tetragonal MgHgZn₂S₄ (space group I4̄)
functional: HSE06
calculated minimum direct band gap: 2.60 eV

ScHf3N5 (space group Cm), no spin
functional: r2SCAN
calculated minimum direct band gap: 2.10 eV

monoclinic Bi₂RuO₅ (space group P2₁/c)
functional: HSE06
calculated minimum direct band gap: 1.70 eV

triclinic SnGeSiS₆ (space group P1̄)
functional: r2SCAN+rVV10
calculated minimum direct band gap: 2.52 eV

hexagonal thulium(III) sulfide (Tm₂S₃) (space group P6₃/mcm)
functional: r2SCAN
remark: 4f levels left out
calculated minimum direct band gap: 1.68 eV

tetragonal Tl₁₀Se₄S (space group P4/n)
functional: HSE06+D3
calculated minimum direct band gap: 0.37 eV
crystal density: 9.04 g cm⁻³

triclinic Ag₃HSe₂O₈ (space group P1̄)
functional: HSE06
calculated minimum direct band gap: 2.95 eV

Li2C2 (space group Immm)
functional: HSE06
calculated minimum direct band gap: 4.72 eV

Y2Zr5O10N2 (space group P-1)
functional: HSE06
calculated minimum direct band gap: 4.40 eV
calculated band gap with SOC: 4.26 eV

rhombohedral BAsO₃ (space group R3)
functional: HSE06
calculated minimum direct band gap: 6.16 eV

tetragonal KNaTiF₆ (space group P4/nmm)
functional: r2SCAN
calculated minimum direct band gap: 5.38 eV

trigonal MgZnScAlS₅ (space group P3m1)
functional: HSE06
calculated minimum direct band gap: 1.96 eV